DFT-HSE06 run on monoclinic hafnia, S–W defect pair (S_O–W_Hf) (remark: S_O–W_Hf(+6) may not be converged; the host may rearrange around S_O–W_Hf(+6); a level of S_O–W_Hf may be missing) finished: metastable (6+/7+) defect level above the top of the valence band = 0.04 eV, metastable (6+/7+) defect level below the bottom of the conduction band = 5.65 eV, metastable (5+/6+) defect level above the top of the valence band = 1.74 eV, metastable (5+/6+) defect level below the bottom of the conduction band = 3.94 eV
r²SCAN with HSE06 band edges run on Ba(AsF6)F in P-1, triclinic, Y at the Ba position, under the most favorable growth conditions for the defect finished: E_form at the VBM (q = +1) = -2.18 eV, E_form at the VBM (q = 0) = 2.34 eV, E_form at the VBM (q = -1) = 5.73 eV
DFT-r2SCAN run on WNi4 in I4/m, (121) surface, ending in WNi4 over WNi4 finished: E_surf = 2.63 J/m2
r²SCAN+U run on Fe2TiO5 (ferric titanate) in C2/c, monoclinic, (11-2) face, terminated by O over O finished: m_loc of the uppermost Fe sites = 3.73 Bohr magnetons